| Compound | Symmetry | Theory | Remark | Result |
|---|---|---|---|---|
| Zr3Te | I-4, tetragonal | r2SCAN+rVV10 | - | work of adhesion to Mg(0001) by r2SCAN+rVV10 1.81 J/m²; energy of the interface with Mg(0001) by r2SCAN+rVV10 0.44 J/m²; wetting ratio with Mg(0001) by r2SCAN+rVV10 1.279 |
| Pm-3m YMg(110) on Pm-3m LuMg(110) | - | r2SCAN+rVV10 | - | work of separation 2.39 J/m²; shortest distance across 3.22 Å; contact potential -0.103 eV |
| P63/mmc C(0001) on R-3m PtCoO2(0001), fit 2 | - | r2SCAN+rVV10 | - | work of separation 1.50 J/m²; shortest distance across 2.15 Å; contact potential -0.887 eV |
| P63/mmc carbon(0001)/Fm-3m ceria(111) | - | r2SCAN+rVV10 with HSE06 band edges | this method failed a lab check: a barrier's change between two metals on one substrate | electron barrier 1.07 eV; hole barrier 2.40 eV |
| Fm-3m cobalt(110)/Fm-3m rubidium hexachlorotellurate (100), coincidence cell 3 | - | r2SCAN+rVV10 with HSE06 band edges | this method failed a lab check: a barrier's change between two metals on one substrate | electron barrier 1.24 eV; hole barrier 1.84 eV |
| hafnium diselenide/HfSSe heterobilayer | - | r2SCAN+rVV10 with HSE06 band edges | - | electron barrier from the lower sheet into the upper 0.0465 eV |
| Pm-3m Ni3Si(110) on Fd-3m Mg2GeO4(110) | - | r2SCAN+rVV10 with HSE06 band edges | this method failed a lab check: a barrier's change between two metals on one substrate | electron barrier 1.81 eV; hole barrier 3.43 eV |
| tungsten(110) on ε-TaN-structured tantalum nitride (10−11) | - | r2SCAN+rVV10 | - | work of separation 4.20 J/m²; work of adhesion (at most twice the metal's surface energy) 4.20 J/m²; contact angle 85.8 degrees; spacing 1.48 Å |
| CuGe2As3 | Cc | r2SCAN+rVV10 | - | work of adhesion to Zn(0001) by r2SCAN+rVV10 1.31 J/m²; wetting ratio with Zn(0001) by r2SCAN+rVV10 1.10 |
| aluminum antimonide (110) contacted by thallium | - | r2SCAN with HSE06 band edges | this method failed a lab check: a barrier's change between two contacts on one III–V crystal; this method failed a lab check: a barrier's change between two nitrides or other such compounds on Si or Ge | electron barrier 1.17 eV; hole barrier 0.406 eV |
| I41/amd molybdenum monoboride (001)/Pmc21 AlGaN2(010) [wurtzite (10-10)] | - | r2SCAN+rVV10 with HSE06 band edges | this method failed a lab check: a barrier's change between two metals on one substrate | electron barrier 2.06 eV; hole barrier 2.33 eV |
| F-43m indium antimonide (110) covered by P4/mbm Hf3Ge2(111) | - | r2SCAN+rVV10 | - | shortest distance across 2.85 Å; interface dipole -0.520 eV |
| I-4 CZTS(001) covered by R-3m NaHoS2(10-14) | - | r2SCAN+rVV10 | - | shortest distance across 2.37 Å |
| P4/mmm potassium tetrachloroplatinate (100)/F-43m gallium arsenide (111)A stack, coincidence cell 2 | - | r2SCAN+rVV10 with HSE06 band edges | - | valence offset (film less substrate) -1.53 eV; conduction offset (film less substrate) 0.232 eV |
| Cmc21 Ca3Ti2O7(100) covered by Cm InGa3N4(010) [wurtzite (11-20)], coincidence cell 2 | - | r2SCAN+rVV10 | - | work of separation 2.37 J/m²; shortest distance across 2.02 Å; interface dipole 3.21 eV |
| P-4m2 InGaP2(001) [zincblende (100)]/C2/m alumina(100) stack | - | r2SCAN+rVV10 with HSE06 band edges | - | valence offset (film less substrate) 3.31 eV; conduction offset (film less substrate) -1.55 eV |